Computed values

Crystal; Case; Theory; Remark; Binding energy (positive if bound) relative to interstitial H 5.4 Å into the amorphous SiO2 (Fermi level at the VBM of Si) [eV]; Binding energy (positive if bound) relative to interstitial H 5.4 Å into the amorphous SiO2 (Fermi level at mid-gap of Si) [eV]; Binding energy (positive if bound) relative to interstitial H 5.4 Å into the amorphous SiO2 (Fermi level at the CBM of Si) [eV]
Si dangling bond (backed by three O) with added H near the interface of SiO2 on Si(001) (model 3); 3.6 Å into the a-SiO2 from interface 2; r2SCAN meta-GGA; "one site in one model; a lower structure may be missing; the same calculation in HSE06 missed its lab check"; 2.68; 3.06; 3.44